DFT results

NH$_{3}$(ads) → NH$_{2}$(ads) + H(ads) on Ru(0001) at a CH$_{2}$CHCHCH$_{2}$ precoverage of 2.0 nm⁻², slab area 1.02 × 10⁻¹⁴ cm² per cell by r²SCAN+rVV10//rev-vdW-DF2 (remark: not checked against measurements) -> reaction energy at infinite separation of the adsorbed species -0.45 eV
bare Mo(110), reaction MoO2Cl2 → MoOCl2* + O* at a full inhibitor layer of hexafluoroacetylacetone (enol) (bound by Hhfac → C5HO2F6* + ½ H2; 2.6 per nm²), 1.54 nm² cell by optB88-vdW//r²SCAN+rVV10 (remark: not checked against measurements; other bonds change too; the inhibitors move aside, over an unknown barrier) -> reaction energy from the separated reactants to the adsorbed products -1.70 eV